C14H19NO (P21) was studied in r²SCAN+rVV10, where its electron effective mass m* equals 6.90 m₀.
AgCrTe2 (R3m) was studied in r²SCAN+rVV10, where its electron effective mass m* equals 1.20 m₀.
CoSbP (Pbca) was studied in r2SCAN, where its electron effective mass m* equals 1.00 m₀.
K2Pd(SCN)4 (P21/c) was studied in r2SCAN, where its electron effective mass m* equals 16.00 m₀.
Within r2SCAN, Na4(O2)F6 (P-1) is found to have an electron effective mass m* of 4.00 m₀.
BaGeB2S6 (P1) was studied in r2SCAN, where its electron effective mass m* equals 1.40 m₀.
Within r²SCAN+rVV10, C13H16Ru (P-1) is found to have an electron effective mass m* of 8.60 m₀.
Within r²SCAN+rVV10, Ba2InTaS6 (P21/c) is found to have an electron effective mass m* of 0.52 m₀.
Within r2SCAN, RbAg2F5 (C2/c) is found to have an electron effective mass m* of 1.60 m₀.
PNH2F2 (P21/c) was studied in r²SCAN+rVV10, where its electron effective mass m* equals 1.50 m₀.
C14H15N3 (Cc) was studied in r²SCAN+rVV10, where its electron effective mass m* equals 5.20 m₀.
Within r2SCAN, Sc2CrNpO8 (Cmmm) is found to have an electron effective mass m* of 17.00 m₀.
Within r2SCAN, EuBi2O4Br (P4/mmm) is found to have an electron effective mass m* of 20.00 m₀.
MnNbVO6 (Cm) was studied in r²SCAN+U, where its electron effective mass m* equals 3.90 m₀.
Within r²SCAN+rVV10, C12H10N4O6 (C2/c) is found to have an electron effective mass m* of 6.20 m₀.
brownmillerite Ca2MnFeO5 was studied in r²SCAN+U, where its electron effective mass m* equals 0.69 m₀.